DFT results

crystal  symmetry  case  method  result
CaSn2F6  Pmn2_1, orthorhombic  -  GGA-PBE  magnetic moment 0.00 μB/atom
NaF3  C2/m, monoclinic  -  HSE  calculated band gap 3.40 eV
CsZnSb2  P4/nmm, tetragonal  -  r2SCAN+rVV10  magnetic moment 0.00 μB/atom
BaPbF4  P4/nmm, tetragonal  -  r2SCAN+rVV10  density 6.86 g/cm³; energy above competing phases 32 meV/atom; cohesive energy 4.85 eV/atom
Ni2Ga  Pnma, orthorhombic  non-spin-polarized  GGA-PBE  shear modulus 52 GPa; Young's modulus 142 GPa
Tl2SnF6  Fm-3m, cubic  -  HSE  calculated least direct gap 5.73 eV
LiAuCl2  P4_2/mcm, tetragonal  -  rev-vdW-DF2  magnetic moment 0.00 μB/atom
Mg5Be2B12  P6/mmm  -  GGA-PBE  volume 9.3 Å³/atom